First-principles data

NbNiAs2 (space group Pnma, No. 62), crystal structure from r2SCAN, cell edges b, a, c in order of increasing length | PBEsol | average carrier speed at the Fermi level 3.51 ×10⁵ m/s